First-principles data

According to harmonic transition-state theory on optB88-vdW//rev-vdW-DF2, the reaction Rh(acac)3* → Rh(acac)2* + acac* on Rh(211) precovered with 5.6 NH per nm² (1.78 nm² cell, acac: acetylacetonate) (remark: the same calculation in rev-vdW-DF2 missed its lab check on clean surfaces' barriers; any barrier to entering the layer is left out; DFT didn't follow the whole path; may be too fast, as any rise to the separated fragments isn't counted) has a log10(sr) at 300 °C, with sr the reactive sticking coefficient without blocking by the layer of -4.2. According to harmonic transition-state theory on r2SCAN+rVV10//rev-vdW-DF2, the reaction Mo((CH3)3CN)2Cl2* → Mo((CH3)3CN)Cl2* + (CH3)3CN* on Mo(110) precovered with 5.7 CH3 per nm² (1.75 nm² cell) (remark: the same calculation in rev-vdW-DF2 missed its lab check on clean surfaces' barriers; the barrier may be too high, as the path starts above the reactants' lowest state; may be too fast, as any rise to the separated fragments isn't counted) has a log10(sr) at 300 °C, with sr the reactive sticking coefficient without blocking by the layer of 0.0. At the harmonic transition-state theory on RPBE//rev-vdW-DF2 level, the reaction Ni(tmeda)Cl2* → NiCl2* + tmeda* on Ni/Si-terminated NiSi(111) precovered with 7.8 Ni per nm² (1.54 nm² cell, tmeda: tetramethylethylenediamine) (remark: the path may rise further; only an estimate, as no saddle converged; may be too fast, as any rise to the separated fragments isn't counted; may be bound too weakly, as this method favours another spin) shows a log10 of the reactive sticking probability at 300 °C of -1.4. According to harmonic transition-state theory on r2SCAN+rVV10//rev-vdW-DF2, CH3CH2OH* dissociation to CH3CHOH* and H* on the Ir(111) surface at a Cp precoverage of 1.9 nm⁻² (1.61 nm² cell) (remark: the same calculation in rev-vdW-DF2 missed its lab check on clean surfaces' barriers; the layer has a lower arrangement that the search missed; any barrier to entering the layer is left out) has a log10(sr) at 300 °C, with sr the reactive sticking coefficient without blocking by the layer of -1.6. At the harmonic transition-state theory on rev-vdW-DF2 level, the step (CH3)3CNH2* → CH3C(CH2)(CH3)NH2* + H* on hfac-precovered Ru(0001) (1.3 hfac/nm²) (1.59 nm² cell, hfac: hexafluoroacetylacetonate) (remark: this method missed its lab check on clean surfaces' barriers; any barrier to entering the layer is left out; may be too fast, as any rise to the separated fragments isn't counted) shows a log10(sr) at 300 °C, with sr the reactive sticking coefficient without blocking by the layer of 0.0. At the harmonic transition-state theory on r2SCAN+rVV10//rev-vdW-DF2 level, the decomposition of SiI3OCH3* to SiI2OCH3* + I* over silicon-terminated NbSi2(10-12) with preadsorbed oxygen (11.7 atoms/nm²) (1.53 nm² cell) (remark: the same calculation in rev-vdW-DF2 missed its lab check on clean surfaces' barriers; the layer has a lower arrangement that the search missed; the surface itself rearranges; the layer rearranges into a higher form than its reference, and a lower one may exist; may include a further rebuilding of the surface; any barrier to entering the layer is left out) shows a log10(sr) at 300 °C, with sr the reactive sticking coefficient without blocking by the layer of -6.1. At the harmonic transition-state theory on RPBE//rev-vdW-DF2 level, the reaction Ti(N(CH3)2)2Cl2* → Ti(N(CH3)2)Cl2* + N(CH3)2* on Al-terminated Al3Ti(110) precovered with 7.1 CH3 per nm² (1.4 nm² cell) (remark: the layer has a lower arrangement that the search missed; the layer rearranges into a higher form than its reference, and a lower one may exist; the search may have missed a lower arrangement of the layer; the layer is metastable; only an estimate, as no saddle converged; may be too fast, as any rise to the separated fragments isn't counted) shows a log10(sr) at 300 °C, with sr the reactive sticking coefficient without blocking by the layer of -58.1. At the harmonic transition-state theory on RPBE//rev-vdW-DF2 level, SiHCl3* dissociation to SiCl3* + H* on the (111) face of Si-terminated NiSi2 carrying 5.2 CH2CHCH2 per nm² (1.15 nm² cell) (remark: the layer has a lower arrangement that the search missed; the surface itself rearranges; the search may have missed a lower arrangement of the layer; no saddle was found on the path; may be too fast, as any rise to the separated fragments isn't counted) shows a log10(sr) at 300 °C, with sr the reactive sticking coefficient without blocking by the layer of -17.0. At the harmonic transition-state theory on r2SCAN+rVV10//rev-vdW-DF2 level, the reaction Ru(acac)2(CO)2* → Ru(acac)(CO)2* + acac* on Al-terminated RuAl(100) precovered with 1.9 CH3CH(CH2)CH3 per nm² (1.61 nm² cell, acac: acetylacetonate) (remark: the same calculation in rev-vdW-DF2 missed its lab check on clean surfaces' barriers; any barrier to entering the layer is left out; may be too fast, as any rise to the separated fragments isn't counted) shows a log10(sr) at 300 °C, with sr the reactive sticking coefficient without blocking by the layer of 0.0. According to harmonic transition-state theory on rev-vdW-DF2, the decomposition of surface-bound SiCl4 to surface-bound SiCl3 and Cl on Si-terminated Mo3Si(110) bearing an Cl precoverage of 4.4 per nm² (1.35 nm² cell) (remark: this method missed its lab check on clean surfaces' barriers; any barrier to entering the layer is left out; DFT didn't follow the whole path) has a log10(sr) at 300 °C, with sr the reactive sticking coefficient without blocking by the layer of -1.8.